Computed values

1. Ag4Al5 (space group P-1), Pd substituting for Ag (site 1 of 2), 1 in 16: DFT-HSE06 electronic DOS in a window of about ±0.4 eV centered on the Fermi energy 0.276 states/eV per atom
2. Fe5Co3B8 (space group Pm): HSEsol electronic DOS in a window of about ±0.4 eV centered on the Fermi energy 0.248 states/eV per atom, spin polarization ratio near the Fermi energy -25.04 %, largest local magnetic moment (spin contribution) 2.730 μB
3. Ca2Pt4ZnSn3 (space group P-4m2): SG4 electronic DOS in a window of about ±0.4 eV centered on the Fermi energy 0.519 states/eV per atom
4. Zr5CN4 (space group Immm), point defect Vac_Zr^× (site 3 of 3), 30-atom supercell: DFT-HSE06 electronic DOS in a window of about ±0.4 eV centered on the Fermi energy 0.215 states/eV per atom
5. Sc6ZrS8 (space group Fm-3m), point defect N_i^×, 30-atom supercell: DFT-r2SCAN electronic DOS in a window of about ±0.4 eV centered on the Fermi energy 0.420 states/eV per atom
6. CaYPd5Si2 (space group P4/mmm), point defect La_Y, substitution level 1/4: TM electronic DOS in a window of about ±0.4 eV centered on the Fermi energy 0.480 states/eV per atom
7. Sc4Ge2Sb (space group I-42d), point defect Ga_Sb, substitution level 1/4: DFT-HSE06 electronic DOS in a window of about ±0.4 eV centered on the Fermi energy 0.562 states/eV per atom
8. Ca3LaNi8 (space group R3m), point defect Vac_Ca^× (next to 4 Ca and 12 Ni), 36-atom supercell: optPBE-vdW electronic DOS in a window of about ±0.4 eV centered on the Fermi energy 0.799 states/eV per atom
9. Ti2TaZn6 (space group P6/mmm), point defect Ag_Zn, substitution level 1/18: DFT-PBEsol electronic DOS in a window of about ±0.4 eV centered on the Fermi energy 0.715 states/eV per atom
10. Nb5Se4 (space group I4/m), point defect Ta_Nb (12-fold site), substitution level 1/15: GFN1-xTB (tight binding) (remark: doubtful: the average over energy may be far from the value at the Fermi level itself, and can even change the other way) electronic DOS in a window of about ±0.4 eV centered on the Fermi energy 1.468 states/eV per atom
11. Hf3RhCoCuAl3 (space group P-6), neutral Cu-on-Hf antisite, 27-atom cell: r2SCAN+SOC electronic DOS in a window of about ±0.4 eV centered on the Fermi energy 0.459 states/eV per atom
12. U4Te3O4 (space group I4/mmm), N substituting for O, 25% N: DFT-PBEsol electronic DOS in a window of about ±0.4 eV centered on the Fermi energy 1.723 states/eV per atom, spin polarization ratio near the Fermi energy 91.79 %, net spin magnetisation per cell 8.95 μB, largest local magnetic moment (spin contribution) 1.878 μB
13. Nb3Ru (space group Pm-3n), point defect Vac_Ru^×, 32-atom supercell: DFT-HSE06 electronic DOS in a window of about ±0.4 eV centered on the Fermi energy 0.613 states/eV per atom
14. Sr2FeNiO6 (space group Fm-3m), point defect Vac_Fe^×, 40-atom supercell: DFT-r2SCAN electronic DOS in a window of about ±0.4 eV centered on the Fermi energy 0.491 states/eV per atom, spin polarization ratio near the Fermi energy -50.67 %, largest local magnetic moment (spin contribution) 2.820 μB
15. TiNi3 (space group C2/m): BEEF-vdW (remark: doubtful: the average over energy may be far from the value at the Fermi level itself, and can even change the other way) electronic DOS in a window of about ±0.4 eV centered on the Fermi energy 0.366 states/eV per atom
16. Ti2V10Cr3Mo (space group Pmmm): DFT-r2SCAN electronic DOS in a window of about ±0.4 eV centered on the Fermi energy 1.410 states/eV per atom, alloy formation enthalpy from the I4/mmm parent compounds TiV5Mo2 and TiV5Cr2 2.357 meV/atom
17. Zr3N2 (space group R3m), point defect Vac_N^× (site 1 of 2), 35-atom supercell: DFT-HSE06 electronic DOS in a window of about ±0.4 eV centered on the Fermi energy 0.482 states/eV per atom
18. ScNiAl (space group P31m), point defect Vac_Ni^× (6-fold site), 27-atom supercell: DFT (LDA) electronic DOS in a window of about ±0.4 eV centered on the Fermi energy 0.661 states/eV per atom
19. Sc2SbTe (space group R-3m), point defect Zr_Sc, substitution level 1/14: DFT-r2SCAN electronic DOS in a window of about ±0.4 eV centered on the Fermi energy 0.533 states/eV per atom
20. A15 Mo3Sn (space group Pm-3n), point defect Ge_Mo, substitution level 1/24: MVS electronic DOS in a window of about ±0.4 eV centered on the Fermi energy 0.573 states/eV per atom
21. Nb4FeP (space group P4/mcc), point defect Zr_Nb, substitution level 1/16: DFT-PBEsol electronic DOS in a window of about ±0.4 eV centered on the Fermi energy 0.978 states/eV per atom
22. La6As2P3S (space group C2/m), neutral As-on-P antisite (site 2 of 2), 36-atom cell: rMS-RPBEl electronic DOS in a window of about ±0.4 eV centered on the Fermi energy 0.222 states/eV per atom
23. Hf8C4N3 (space group C2/m), point defect O_i^×, 30-atom supercell: v2-sregTM electronic DOS in a window of about ±0.4 eV centered on the Fermi energy 0.236 states/eV per atom
24. SrMg2PtGe (space group I4mm), In substituting for Mg, 1 in 10: r2SCAN+rVV10 electronic DOS in a window of about ±0.4 eV centered on the Fermi energy 0.390 states/eV per atom